Simulation summary

Task: estimate the RPA@r2SCAN result for tetragonal In2BrCl (No. 123) (1/1 SL) (remark: doubtful: it includes the strain energy of another functional's geometry).
Answer: heat of formation -0.85 eV/atom

Task: estimate the r2SCAN meta-GGA result for orthorhombic Sc3GeS2 (No. 71).
Answer: heat of formation -1.79 eV/atom